First-principles data

Formula  Symmetry  Functional  Remark  Formation energy [eV/atom]
La₂Mg  Cmcm  vdW-DF  doubtful: it includes the strain energy of another functional's geometry  -0.06